Simulation summary

Formula & Space group & Case & Theory & Lattice thermal conductivity in 100 nm grains [W/(m K)] & Heat capacity weighted anharmonic linewidth percent of frequency \\
\hline
rhombohedral CaNi$_3$(CO$_3$)$_4$ & #155 & at T = 300 K & r2SCAN+U & 2.8 & 2.2 \\
cubic Zn$_4$P$_6$N$_{12}$Se & #217 & at T = 300 K & r2SCAN & 7.1 & 0.71 \\